DFT results

trigonal Ca2In3Ga (space group P3m1, no. 156) | r²SCAN | nearest neighbours (In–Ga) 2.87 Å | nearest neighbours (In–In) 2.88 Å | nearest neighbours (Ca–Ga) 3.11 Å | nearest neighbours (Ca–In) 3.18 Å
orthorhombic NbRhPt (space group Cmcm, no. 63) | r²SCAN | nearest neighbours (Nb–Rh) 2.65 Å | nearest neighbours (Pt–Pt) 2.74 Å
orthorhombic YSc5Rh6 (space group Cmmm, no. 65) | r²SCAN | nearest neighbours (Sc–Rh) 2.76 Å | nearest neighbours (Y–Rh) 2.85 Å
triclinic AgCuNp2O8 (space group P-1, no. 2) | r²SCAN | nearest neighbours (Np–O) 1.89 Å | nearest neighbours (Cu–O) 1.95 Å | nearest neighbours (Ag–O) 2.05 Å